DFT results

Calculations on a neutral N vacancy (site 3 of 4) in HfZr2TiN4 (Pmm2) (32-atom cell, from the pure elements) with PBEsol yield a defect formation enthalpy ΔH<sub>f</sub> of 3.4 eV.

With PBEsol, we obtain for the NbPt<sub>2</sub> (001) surface (#71) (12.7 Å thin film) an E<sub>surf</sub> of 2.6 J/m^2.

With PBEsol, we obtain for Zn substituting for Sn in Heusler TiCo2Sn (Fm-3m) (1 in 8) a mean density of states in a window of roughly ±0.4 eV centred on E<sub>F</sub> of 0.574 states/eV per atom, a spin polarisation of the electronic states near the Fermi level of 12.26 %, a net μ<sub>spin</sub> per cell of 13.96 Bohr magnetons and a max. atomic spin moment m<sub>s</sub> of 0.943 Bohr magnetons.

Calculations on B2 ZrRu with PBEsol yield a mean density of states in a window of roughly ±0.4 eV centred on E<sub>F</sub> of 0.326 states/eV per atom.

Calculations on InB<sub>3</sub>N<sub>4</sub> (#6) with PBEsol+D3(BJ) (remark: doubtful: the gap is so narrow that the bands may be crossed or inverted) yield a theoretical energy gap of 0.1 eV.

With PBEsol, we obtain for germanium(IV) selenide (#205) a volume per atom of 24 Å³/atom.

Calculations on an isolated sheet of ZrSnS<sub>2</sub>Se<sub>2</sub> with PBE yield a unit cell dimension a of 3.730 Å, a unit-cell edge length b of 6.581 Å and a distance between the outermost atomic planes of 3.294 Å.

With MACE-MPA-0 (machine-learned potential), we obtain for LiMg<sub>7</sub> (#187) a heat of formation of 0.0 eV atom⁻¹.

With r2SCAN, we obtain for the D023-ZrGa<sub>3</sub> (100) surface (#139) (10.0 Å thin film) (remark: doubtful: it includes the strain energy of another functional's geometry) an E<sub>surf</sub> of 1.4 J/m^2.

With PBEsol, we obtain for a neutral Cu-on-Sb antisite in SrCuSb (P63/mmc) (24-atom cell) (remark: doubtful) a mean density of states in a window of roughly ±0.4 eV centred on E<sub>F</sub> of 0.206 states/eV per atom.

With LDA, we obtain for SrCaPt<sub>6</sub>O<sub>8</sub> (#200) (remark: doubtful: it includes the strain energy of another functional's geometry) a mixing enthalpy with respect to Pm-3n CaPt<sub>3</sub>O<sub>4</sub> and Pm-3n SrPt<sub>3</sub>O<sub>4</sub> of -7.191 meV/atom.

Calculations on the IrPtSi<sub>2</sub> (010) surface (#11) (8.9 Å thin film) with PBEsol yield a mean density of states in a window of roughly ±0.2 eV centred on E<sub>F</sub> of 0.428 states/eV per atom.

With MACE-MPA-0 (machine-learned potential), we obtain for the Ti<sub>2</sub>GaAl (110) surface (#47) (6.9 Å thin film) an E<sub>surf</sub> of 1.5 J/m^2.

With PBE, we obtain for the (010) surface of TaNbSb2 (Imm2) (3.7 Å film) (remark: doubtful: it includes the strain energy of another functional's geometry) an E<sub>surf</sub> of 1.2 J/m^2.

Calculations on Ni replacing Co in IrCoCu2Al4 (Cmm2) (substituted fraction x = 1/4) with r2SCAN yield a mean density of states in a window of roughly ±0.4 eV centred on E<sub>F</sub> of 0.160 states/eV per atom.

Calculations on a film with its surfaces parallel to the (10-11) planes of dititanium monoxide (ca. 11 Å thick, outermost titanium exchanged for nickel) with PBE yield a vacuum work function of 4.3 eV.

Calculations on the Ga<sub>2</sub>AlSbAs<sub>2</sub> (100) surface (#44) (8.3 Å thin film) with LAK (remark: doubtful: it includes the strain energy of another functional's geometry) yield an E<sub>surf</sub> of 0.7 J/m^2.

With rVV10, we obtain for a sheet of TiSnS4 (P2/m) (2 layers) (remark: doubtful) a mean density of states in a window of roughly ±0.2 eV centred on E<sub>F</sub> of 0.142 states/eV per atom.

With PBEsol, we obtain for ZrTaCN (#160) a mean density of states in a window of roughly ±0.2 eV centred on E<sub>F</sub> of 0.305 states/eV per atom and a mean magnitude of the group velocity on the Fermi surface of 7.397 10⁵ m/s.

With PBEsol, we obtain for the dimanganese antimonide (100) surface (#129) (5.8 Å thin film) (remark: not the ground state) a net spin moment of 2.1 μB per atom.

With PBEsol, we obtain for the WC-type niobium(III) nitride (11-20) surface (4.4 Å thin film) a mean nearest-neighbour distance of 2.099 Å, a film thickness t from the outermost nuclear positions of 2.756 Å and a min. internuclear distance of 2.054 Å.

In experiments on bulk AgInTe2 (I-42d), the band gap is 1.0 eV (approximate). Calculations on the silver indium ditelluride (110) surface (#122) (7.0 Å thin film) with HSE06@PBE yield a theoretical energy gap of 1.7 eV.

With PBE, we obtain for a neutral O interstitial in CdHgSe2 (P1) (24-atom cell, from the pure elements) (remark: doubtful: it includes the strain energy of another functional's geometry) a defect formation enthalpy ΔH<sub>f</sub> of 0.6 eV.

With LDA, we obtain for the LiTiO<sub>2</sub> (001) surface (#141) (6.3 Å thin film) a mean density of states in a window of roughly ±0.2 eV centred on E<sub>F</sub> of 0.286 states/eV per atom.

With MACE-MPA-0 (machine-learned potential), we obtain for Rb<sub>2</sub>K<sub>2</sub>SeS<sub>4</sub> (#35) a heat of formation of -0.7 eV atom⁻¹.

With r2SCAN, we obtain for Al<sub>7</sub>InP<sub>3</sub>As<sub>2</sub>Sb<sub>3</sub> (#6) an average electron effective mass of 0.30 m_0.

Calculations on KY<sub>2</sub>CuS<sub>4</sub> (#63) with PBE (remark: doubtful: it includes the strain energy of another functional's geometry) yield a heat of formation of -1.7 eV atom⁻¹.

With r2SCAN, we obtain for the Au<sub>2</sub>InSn (100) surface (#31) (4.0 Å thin film) (remark: doubtful) a mean density of states in a window of roughly ±0.2 eV centred on E<sub>F</sub> of 0.337 states/eV per atom.

Calculations on a Cl atom occupying a S lattice site (Cl<sub>S</sub>) (next to 3 Ta) in TaWS<sub>4</sub> (#187) (25% Cl doping) with PBE+D3(BJ) (remark: doubtful: the average over energy may be far from the value at the Fermi level itself, and can even change the other way) yield a mean density of states in a window of roughly ±0.4 eV centred on E<sub>F</sub> of 0.025 states/eV per atom.

With r2SCAN, we obtain for the (001) surface of MoGeSi (Cmcm) (9.3 Å film) a mean density of states in a window of roughly ±0.2 eV centred on E<sub>F</sub> of 0.506 states/eV per atom.

Calculations on Ga<sub>2</sub>Al<sub>3</sub>P<sub>4</sub>As (#8) with PET-MAD-S 1.6 (machine-learned potential) yield a bulk modulus B<sub>0</sub> of 76 GPa.

Calculations on the Sr<sub>2</sub>PtAgAs<sub>2</sub> (11-20) surface (#187) (8.7 Å thin film) with PBEsol yield a mean density of states in a window of roughly ±0.2 eV centred on E<sub>F</sub> of 0.586 states/eV per atom.